Computed values

bare anatase-phase TiO2 (101) substrate, S atom (bonded to H and C, and to Ti of the surface; donating an H bond to O) of intact adsorbed BuSH, θ = 0.86 nm⁻²
functional: PBEsol ΔSCF on r2SCAN+rVV10 geometries
remark: not checked against measurements
core-level S 2p3/2 binding-energy shift (relative to S bonded to H and C in gaseous BuSH): -0.25 eV

bare W(110), S atom (bonded to 3 O and C) of intact adsorbed MeSO3H, coverage 0.88 per nm²
functional: r2SCAN ΔSCF on r2SCAN+rVV10 geometries
remark: not checked against measurements; at best metastable, as a reacted form is lower
core-level S 2p3/2 binding-energy shift (relative to S bonded to 3 O and C in gaseous MeSO3H, after adding the adsorbate-free surface's work function): -1.10 eV
initial-state part of the S 2p3/2 shift (relative to S bonded to 3 O and C in gaseous MeSO3H, after adding the adsorbate-free surface's work function): 1.32 eV
final-state (screening) part of the S 2p3/2 shift (relative to S bonded to 3 O and C in gaseous MeSO3H, after adding the adsorbate-free surface's work function): -2.42 eV

α-cristobalite SiO2(101) with OSiMe3 and OH coverages of 2.4 and 2.4 nm⁻², S atom (in O2S; bonded to 2 O, and to C of the surface) of reacted SO2 (turned into CH3O2S (with CH3 from the slab, on Si)), θ = 0.61 nm⁻²
functional: PBEsol ΔSCF on r2SCAN+rVV10 geometries
remark: not checked against measurements; one of several forms of this termination; other products may be lower
XPS chemical shift of S 2p3/2 vs. S bonded to 2 O in SO2(g): -3.30 eV

bare InP(110), S atom (bonded to 2 H, and to In of the surface) of intact adsorbed H2S, coverage 0.68 per nm²
functional: PBEsol ΔSCF on r2SCAN+rVV10 geometries
remark: not checked against measurements
XPS chemical shift of S 2p3/2 vs. S bonded to 2 H in H2S(g): -1.91 eV